HSE06 hybrid DFT predicts that a hydrogen interstitial in Al₄Ba₃O₉ in P1̄, No. 2 has a transition level ε(+/−) measured from the VBM of 3.61 eV and a transition level ε(+/−) measured down from the CBM of 1.81 eV.
r²SCAN with HSE06 band edges gives a hydrogen interstitial in magnesite (MgCO₃) in R3̄c, No. 167 (at the chemical potential limit most favorable to the defect) a formation energy for EF in the middle of the band gap of 2.18 eV.
r²SCAN+rVV10 with HSE06 band edges predicts that a nitrogen-for-sulfur substitution in MoWS₄ in P6̄m2, No. 187 (2h site at (1/3, 2/3, 0.13)) has a number of unpaired electrons per defect of charge 0 of 1 and a number of unpaired electrons per defect of charge -1 of 0.00.
r²SCAN+rVV10 with HSE06 band edges predicts that antisite sulfur on the selenium sublattice in Ba₄SeS₃ in Cmmm, No. 65 (remark: Its formation energy is below zero at every Fermi level, so either the crystal takes up this defect in bulk, or a competing phase that would limit it isn't listed) has a number of unpaired electrons per defect of charge +1 of 1 and a number of unpaired electrons per defect of charge 0 of 0.00.